Calculated properties

Ga(010)/Al-terminated Ti2AlC(0001) stack | r2SCAN+rVV10 (remark: this method failed its lab check) | interfacial work of separation: 1.94 J/m^2 | work of adhesion (capped at twice the metal surface energy): 1.94 J/m^2 | angle of contact: 62 deg
β-KBiS2(11-20) deposited on cubic SrTiO3(100) | r2SCAN+rVV10 with HSE06 band edges | hole barrier from KBiS2 into SrTiO3: 1.28 eV
Immm Rb2PtS2(001) on P41212 TeO2(100) | r2SCAN+rVV10 with HSE06 band edges | hole barrier from Rb2PtS2 into TeO2: 2.06 eV | electron barrier from TeO2 into Rb2PtS2: 0.35 eV
TiSi/ZnTe(110) interface | r2SCAN with HSE06 band edges (remark: this method failed a lab check: a barrier's change between two contacts on one III–V crystal; this method failed a lab check: a barrier's change between two nitrides or other such compounds on Si or Ge) | Schottky barrier Φn: 1.02 eV | Schottky barrier Φp: 0.93 eV